Computed values

MgZn3TeSe3 [Pm] (on the lattice of CdZn3TeSe3) was studied in HSE06, where its calculated band gap equals 2.02 eV.